Calculated properties

crystal & space group & case & theory & remark & result \\
\hline
the reaction AlH2(Cp)* → AlH(Cp)* + H* on Al/Cu-terminated η2-CuAl(001) (axes b < c < a) & - & - & optB88-vdW//rev-vdW-DF2 & this method puts whole depositions too far uphill & surface reaction energy ΔE, each adsorbate in its own cell 0.17 eV \\
α-quartz silicon(IV) oxide & P3$_{2}$21, trigonal & Zr-Hf pair (Zr$_\text{Si}$–Hf$_\text{Si}$), charge +1, spin 1/2, about C1 symmetry, nucleus: Zr with 6 O at 1.90 to 2.82 Å, part of the defect, 2.19 Å from the atom with the most spin & HSE06 & the isotropic part is numerically unsure by about 3 MHz; the isotropic part lacks core polarization & A(⁹¹Zr) principal value (smallest in magnitude) 17.7 MHz; A(⁹¹Zr) principal value (middle in magnitude) 18.3 MHz; A(⁹¹Zr) principal value (largest in magnitude) 18.7 MHz \\
Ir & Fm-3m & (210) surface, 15.5 Å slab, relaxed in the 1×1 cell, cut between atomic planes 0.86 Å apart, for the Ir atom 0.74 Å below the outermost atom & r2SCAN & - & vertical shift from the bulk lattice site (positive towards the vacuum) -0.05 Å; displacement parallel to the surface from the ideal bulk site 0.01 Å; q$_{Bader}$ -0.04 e; minimum Ir-Ir distance 2.678 Å \\
monoclinic zirconium(IV) oxide & - & N-Ga pair (N$_\text{O}$–Ga$_\text{Zr}$), charge -1, spin 1/2, on the O site with 3 Zr at a mean 2.09 Å, about C1 symmetry, nucleus: Zr with 6 O at 2.05 to 2.30 Å and 1 N at 2.21 Å, 2.21 Å from the atom with the most spin & r2SCAN on HSE06 geometries & this charge is never the stable one; the isotropic part is numerically unsure by about 3 MHz; the isotropic part lacks core polarization; in a test radical the isotropic part was over 25% off the all-electron value & ⁹¹Zr Fermi contact term A$_{iso}$ 14.9 MHz \\
the reaction CH3CH2OH* → CH3CHOH* + H* on Mo(110) precovered with 1.1 PhMe per nm² & - & 1.75 nm² cell & r2SCAN+rVV10//rev-vdW-DF2 & the same calculation in rev-vdW-DF2 missed its lab check on clean surfaces' barriers; the clean surface's cell may differ in width & TS energy shift, covered minus clean surface, gas-referenced 0.14 eV \\
initially bare Pd(111), after adsorbing 3.8 Br per nm² & - & reaction HBr(g) → Br(surface) + 1/2 H2(g), 0.79 nm² cell & r2SCAN+rVV10 & this method missed its lab check; its electronic state is in doubt; r2SCAN+rVV10's magnetism here may be an artefact & mean energy of reaction for building up this coverage from zero -1.61 eV \\
clean vicinal Si(001)-2×1 with rebonded SB steps & - & reaction Si3H8(g) → SiH(SiH3)2* + H* (dissociative adsorption) at two neighbouring rebonded atoms at a step's foot (bare Si and bare Si), 4.73 nm² cell & rev-vdW-DF2//r2SCAN+rVV10 & r2SCAN+rVV10 missed its lab check on barriers; a structure isn't fully relaxed; its electronic state is in doubt; other bonds change too; the steps were kept buckled, though a level form with spins is lower in some methods & reverse reaction barrier, largest minimum-to-saddle-point rise 1.91 eV \\
HfZrO$_{4}$ (hafnium zirconate) & Pc, monoclinic & Ta-La pair (Ta$_\text{Hf}$–La$_\text{Hf}$), polar orthorhombic phase, Hf and Zr in alternate (001) planes, charge -1, spin 1/2, about C1 symmetry, nucleus: Ta with 7 O at 1.97 to 2.32 Å, part of the defect and with the most spin & HSE06 & - & Voronoi atomic spin population ρ 0.676 electrons; local s-channel spin population (PAW-sphere projection) 0.084 electrons; p-orbital spin population in the atom's PAW sphere 0.001 electrons; d-orbital spin population in the atom's PAW sphere 0.669 electrons; f-projected spin magnetization within the atom's PAW sphere 0.001 electrons \\
subsurface F interstitial in Si-terminated h-MoSi$_{2}$(10-11) & - & the most weakly bound atom of an adsorbed layer of 9.8 F atoms/nm² (7 per cell), with the others left on the surface, most stable site up to 2.15 Å deep & rev-vdW-DF2 & a whole plane shifted sideways, so it may depend on the slab's size & wavenumber ν̃ of the lowest of three localised fluorine vibrations in a static lattice 248 cm-1; F local vibrational mode (LVM) frequency, middle of three, host frozen 328 cm-1; F local vibrational mode (LVM) frequency, highest of three, host frozen 399 cm-1 \\
H at an interstitial site near the interface between HfO$_{2}$/SiO$_{2}$ and strained Si$_{0.75}$Ge$_{0.25}$(001) (in-plane lattice parameter of Si) & - & 1.4 Å into the amorphous SiO2 from interface 1, the upper (001) face of Si0.75Ge0.25 against SiO2, bonded to 2 Si at charge +1, bonded to 1 Si at charge -1 & HSE06 & one site in one model; its rebonding leaves an atom further out short of a bond; this method missed its lab check & one third of the trace of the 29Si hyperfine tensor A, atom with the most spin, charge state 0 -270.4 MHz \\
substrate-free HfO$_{2}$ film 5 cation layers thick, cut parallel to the (-111) plane of the monoclinic P21/c crystal & - & with 4 × (O replaced by 2 F) on each face per 44 Å² cell & r2SCAN+rVV10 & not checked against measurements & (d_2,3 − d$_{bulk}$)/d$_{bulk}$ for cation planes numbered from the surface (mean over both sides of the slab) 0.3 % \\
α-gallium mononitride & - & Be-Be pair (Be$_\text{Ga}$–Be$_\text{Ga}$), charge -1, Cs symmetry, local vibrational mode: the 5th highest of 9, in a phonon gap & r2SCAN & - & mode kinetic energy fraction on the defect Be with the longer nearest-neighbor Be–N distance 0.28; fraction of the mode's kinetic energy on one N atom 1.80 Å from the defect Be atom 0.23; fraction of the mode's kinetic energy on one N atom 1.81 Å from the defect Be atom 0.23; fraction of the mode's kinetic energy on one N atom 1.77 Å from the defect Be atom 0.03; fraction of the mode's kinetic energy on one N atom 1.84 Å from the defect Be atom 0.02; angle between the c axis and the displacement of the defect Be atom farther from its nearest N 89 ° \\
aqueous-phase reaction between H$_{2}$O and GeH$_{2}$F(SiH$_{3}$) forming GeH$_{2}$F(OH) and SiH$_{4}$ & - & undissociated molecules at 1 mol/L in pure water, no explicit solvent & DLPNO-CCSD(T)/CBS//B3LYP-D4 plus ωB97M-V/SMD solvation & checked against only a few measurements & Gibbs free energy change for the reaction at 25 °C -31.4 kJ mol⁻¹ \\
the aqueous cleavage of the Si-O bond of Si(OSiH3)2(CH3)-OSiH3 (a cluster model of a low-k organosilicate) by H3PO4 with H3O⁺ & - & 3 further explicit waters, etchant at 1 mol/L, its parts already together, direct path with no adduct & ωB97M-V/SMD//B3LYP-D4 & this method missed its lab check & ΔG$_{RC}$ relative to isolated reactants (T = 25 °C) 31.9 kJ mol⁻¹; G(TS) − G(separated reactants) at 25 °C for forming Si-O, breaking Si-O and transferring 2 H 79.0 kJ mol⁻¹; free energy of the product complex with respect to the isolated reactants at 25 °C 36.8 kJ mol⁻¹ \\
amorphous fluorinated silicon oxide (SiOF) with 7 at.% fluorine (simulation cell Si$_{36}$F$_{8}$O$_{68}$) & - & reaction Si-F + H2S → Si-SH + HF of one molecule with one Si-F bond, at one 1.58 Å bond picked for a low transition state, with the attacked Si bonded to 1 F and 3 O, and the leaving F to 1 Si & rev-vdW-DF2 on r2SCAN+rVV10 geometries & barely checked against measurements; the glass is a bond-switching model; probably about 0.2 eV too low, to judge by coupled cluster on molecules & relative TS energy ΔE$_{TS}$ (w.r.t. the gas-phase reactant and guest-free glass) 1.35 eV; E$_{act}$ with respect to the molecule's most favorable state next to the bond 1.81 eV \\
protolytic elimination of HCl from SiCl$_{4}$ + CH$_{3}$C(O)OH to form SiCl$_{3}$OC(CH$_{3}$)(O) in the gas phase & - & - & PW6B95-D3(BJ)//ωB97X-D3(BJ) & the same calculation in ωB97M-V missed its lab check on activation energies; part of the path wasn't followed, so the barrier may be higher & activation enthalpy ΔH‡ at 298 K for the singlet pathway from isolated reactants 58.2 kJ mol⁻¹ \\
Zr at the Σ13 (31-40)[0001] STGB in hcp Ru & - & substituting for Ru 0.9 Å from the boundary plane, one solute atom per 0.83 nm² & r2SCAN & this method missed its lab check & E$_{seg}$ relative to a substitutional site in bulk Ru (negative if bound) -1.07 eV \\
wurtzite zinc monoxide & - & Li-Ag pair (Li$_\text{i}$–Ag$_\text{Zn}$), in its lowest form at each charge & r2SCAN & not checked against measurements & lowest eigenvalue of the elastic dipole tensor in charge state 0 (positive for lattice expansion) 9.9 eV; P$_{2}$ (q = 0), elastic dipole tensor eigenvalue with P$_{1}$ ≤ P$_{2}$ ≤ P$_{3}$ (positive for expansion) 11.0 eV; largest principal value of the elastic dipole tensor in charge state 0 (positive for lattice expansion) 11.9 eV \\
gaseous Fe(CO)5 & - & name: pentacarbonyliron & B2GP-PLYP-D3(BJ)//ωB97X-D3(BJ) & not checked against measurements; spin-contaminated & vertical photodetachment energy of the anion (loosely associated fragments) 2.54 eV \\
gaseous SiH3Et & - & name: ethylsilane & binary-encounter-Bethe (BEB) theory on G0W0 levels//ωB97X-D3(BJ) & not checked against measurements & total electron-impact ionization cross section Q$_{ion}$(12 eV) 0.0923 Å²; total electron-impact ionization cross section Q$_{ion}$(15 eV) 1.28 Å²; total electron-impact ionization cross section Q$_{ion}$(20 eV) 3.91 Å²; total electron-impact ionization cross section Q$_{ion}$(30 eV) 7.59 Å²; total electron-impact ionization cross section Q$_{ion}$(50 eV) 10.2 Å²; total electron-impact ionization cross section Q$_{ion}$(70 eV) 10.6 Å² \\
Sn-substituted Hf$_{0.5}$Zr$_{0.5}$O$_{2}$ (monoclinic, P21/c) with a Sn cation fraction of 6.25% & - & clamped to the polar phase's (111) plane at +2% biaxial strain, in its own lowest orientation, one quasi-random Hf15Zr15Sn2O64 cell & PBEsol & not checked against measurements & mean static relative permittivity at constant strain 20.4; static ε^S$_{33}$ in the film frame, long axis at ~55° and twofold axis at ~55° to the film normal, normal within the obtuse monoclinic angle 21.0; mean optical dielectric constant 5.29; smallest principal component of the clamped static dielectric tensor 17.1; middle principal static relative permittivity at fixed strain 21.5; ε$_{max}$^S (static, largest principal value) 22.6 \\
SiH$_{3}$SiHSiH$_{3}$ adsorbed on Si-terminated NbSi$_{2}$(10-12) precovered with 5.2 I per nm² & - & 1.53 nm² cell & r2SCAN+rVV10//rev-vdW-DF2 & the same calculation in rev-vdW-DF2 missed its lab check on clean surfaces; the surface itself rearranges; the layer rearranges into a higher form than its reference, and a lower one may exist; an adsorbed state may be short-lived & shift in adsorption energy vs. the clean surface (positive if weaker) 1.14 eV \\
GeS$_{2}$ in the amorphous state & - & reaction Ge-S + HCl → Ge-Cl + H-S of one molecule with one Ge-S bond, at one 2.27 Å bond picked as typical, with the attacked Ge bonded to 4 S, and the leaving S to 2 Ge at an angle of 82° to the bond & PBE0-D3(BJ) on r2SCAN+rVV10 geometries & not checked against measurements; a learned potential made the glass & energy of the pre-reaction complex relative to the gas-phase molecule and the bare glass -0.39 eV \\
In-Ga-Zn oxide (amorphous, 5:1:3 metal atomic ratio) & - & O atom (bonded to 3 In and 1 Zn; 2.55 Å from the defect) at an O vacancy (charge 0; the missing O was bonded to 3 In and 1 Zn; nearest metals Zn at 1.7 Å, In at 2.0 Å, In at 2.2 Å, In at 2.8 Å and Zn at 3.0 Å) & r2SCAN & not checked against measurements; a learned potential made the glass; it may ionize in a larger cell; with the core hole its sign may differ & initial-state O 1s core-level shift (CLS) from the mean O binding energy in the defect-free film -0.20 eV; initial-state O 1s core-level binding energy shift relative to the same atom in the defect-free structure 0.08 eV \\
reaction of H$_{3}$O⁺(aq) with the SiO$_{2}$ model cluster Si(OH)$_{3}$-OSi(OH)$_{2}$F that hydrolyzes the Si–O bond & - & 3 further explicit waters, etchant at 1 mol/L, associative path & LC-ωPBE-D3(BJ)/SMD//B3LYP-D4 & this method missed its lab check; a structure keeps a stray imaginary mode; probably too high, as the hydronium must stay beside the bond & relative Gibbs energy of TS3 (Si-O scission and H transfer, 25 °C, separated reactants = 0) 89.9 kJ mol⁻¹ \\
interfacial O-vacancy–NH complex at the monoclinic HfO$_{2}$(001)/amorphous SiO$_{2}$ interface & - & 0.2 Å into the monoclinic HfO2 from interface 1 & TASK & one site in one model; a metastable level in HSE06; involves a charge at which the stack's own anions bond to each other; the same calculation in HSE06 missed its lab check & trap level E$_{t}$(+2/+1) above E$_{V}$ of monoclinic HfO$_{2}$ 0.47 eV \\
In-Ga-Zn oxide (amorphous, 4:1:1 metal atomic ratio) & - & O atom (bonded to 3 In; 3.33 Å from the defect) at an O vacancy holding one H (charge -1; as H on metal; the missing O was bonded to 4 In; nearest metals In at 1.8 Å, In at 2.1 Å, In at 2.5 Å, In at 2.5 Å and Ga at 3.4 Å) & r2SCAN & such values missed their lab check; a learned potential made the glass; it may ionize in a larger cell; metals trap two of the electrons, and in HSE06 such forms are almost never as stable as charge +1 & C_Q (e²qQ/h) of ¹⁷O 5.53 MHz; asymmetry parameter of the nuclear quadrupole interaction 0.31 \\
4H-SiC(11-20) with an overlayer of SiO$_{2}$ & - & Si vacancy with added 2 H (charge 0; 2.1 Å into the 4H-SiC from the interface; nearest its centre are H at 0.8 Å, H at 0.9 Å and C at 1.8 Å) in a stack & PBEsol on HSE06 geometries & atoms' shifts narrowly missed their lab check; one small model of the interface & defect-induced Si 2p BE shift in the initial-state approximation (one atom, 3.0 Å from the defect center) -0.19 eV; defect-induced O 1s BE shift in the initial-state approximation (one atom, 3.1 Å from the defect center) -0.07 eV; defect-induced Si 2p XPS binding energy shift in the initial-state approximation, averaged over 4 atoms located 3.1 Å from the center of the defect -0.12 eV; defect-induced Si 2p BE shift in the initial-state approximation (one atom, 3.2 Å from the defect center) -0.09 eV; defect-induced O 1s BE shift in the initial-state approximation (one atom, 3.3 Å from the defect center) -0.06 eV; defect-induced Si 2p XPS binding energy shift in the initial-state approximation, averaged over 3 atoms located 3.3 Å from the center of the defect -0.13 eV \\
A-lanthanum sesquioxide & - & O-Zr pair (O$_\text{i}$–Zr$_\text{La}$), charge -1 & r2SCAN & such values missed their lab check, which had only other elements & initial-state La 3d BE shift vs. the perfect crystal (avg. of 3 atoms, 3.2 Å from defect center) 0.20 eV; initial-state La 3d BE shift vs. the perfect crystal (avg. of 3 atoms, 4.5 Å from defect center) -0.11 eV; initial-state La 3d BE shift vs. the perfect crystal (avg. of 3 atoms, 5.2 Å from defect center) -0.47 eV; initial-state chemical shift of the lanthanum 3d binding energy for one atom 5.6 Å from the centre of the defect, referenced to the perfect lattice -0.44 eV \\
C-doped AlAs (F-43m, 3.4×10²⁰ cm⁻³, 1.56% of Al sites substituted) & - & periodic array of neutral dopants, at the undoped r2SCAN lattice, site symmetry -43m & r2SCAN & not checked against measurements & average distance from C to its nearest neighbors 2.175 Å; C off-center displacement 0.00 Å; total moment μ$_{tot}$ per dopant 0.65 μB; average nearest-neighbor distance of the replaced atom in the undoped crystal 2.459 Å \\
(0001)-oriented AlN with OH (θ = 0.75) and H$_{2}$O (θ = 0.25) preadsorbed on separate top Al atoms, plus HF adsorbed at an areal density of 8.0 × 10¹⁴ cm⁻² & - & 1.00 nm² cell & r2SCAN+rVV10 & a rebuilt layer, which a real surface needn't reach; the polar slab has an unscreened field; the starting surface has a lower form & average Bader charge on added H atoms coordinated to 1 N 0.38 e; average H–N bond length of added H bonded to 1 N 1.020 Å \\
an extra Sn atom in amorphous TiO2 & - & charge +4, mean over cells & r2SCAN & not checked against measurements; a learned potential made the glass; a lower path may be missing & migration barrier over 10 Å from the lowest-energy site 3.03 eV \\